First-principles data

## the gas-phase dissociation SbH2(OtBu) → SbH2 + OtBu
B2GP-PLYP-D3(BJ)//ωB97X-D3(BJ) results
remark: not checked against measurements
bond dissociation energy at 0 K: 2.79 eV

## gas-phase dissociation Ti(NMe2)(OH)3 → Ti(OH)3 + NMe2
CCSD(T)//ωB97X-D3(BJ) results
remark: not checked against measurements
bond dissociation energy at 0 K: 3.22 eV

## gas-phase dissociation AgCl(PMe3) → AgCl + PMe3
CCSD(T)//ωB97X-D3(BJ) results
remark: not checked against measurements
bond dissociation energy at 0 K: 1.93 eV

## the gas-phase dissociation TeCl(NHtBu) → Te(NHtBu) + Cl
ωB97M-V//ωB97X-D3(BJ) results
remark: not checked against measurements
bond dissociation energy at 0 K: 2.76 eV

## dissociation of bis(trimethylsilyl)amide from PH2(hmds) in the gas phase, hmds: bis(trimethylsilyl)amido
ωB97M-V//ωB97X-D3(BJ) results
remark: not checked against measurements
bond dissociation energy at 0 K: 3.44 eV

## the gas-phase dissociation Co(iPr-amd)2 → Co(iPr-amd) + iPr-amd, iPr-amd: N,N'-diisopropylacetamidinato
r2SCAN-D4//ωB97X-D3(BJ) results
remark: not checked against measurements
bond dissociation energy at 0 K: 4.11 eV

## vapor-phase WF4(NH2) splitting into neutral WF4 and NH2 fragments
CCSD(T)//ωB97X-D3(BJ) results
remark: not checked against measurements
bond dissociation energy at 0 K: 3.54 eV

## gas-phase dissociation YCp2Br → YCp2 + Br
PBE0-D3(BJ)//ωB97X-D3(BJ) results
remark: not checked against measurements
bond dissociation energy at 0 K: 4.87 eV